formula & system & theory & remark & result \\
\hline
parallel-stacked CdI$_2$-type ZnBr$_2$-on-ZrSe$_2$ bilayer, AbC AbC & sites labeled bottom to top, uppercase for anions and lowercase for cations, strained to the same lattice parameter & r2SCAN+rVV10 & not checked against measurements; rough, as the fitted sliding curve is poor & rigid-layer shear (C) mode frequency 15.2 cm^-1 \\
bilayer of HfSSe (Se-Hf-S from the bottom) on HfSSe (S-Hf-Se from the bottom) in AbC BcA stacking & site order: bottom to top, uppercase = anion & optB86b-vdW & not checked against measurements & rigid-layer shear (C) mode frequency 9.8 cm^-1; out-of-plane rigid-layer mode frequency 28.0 cm^-1 \\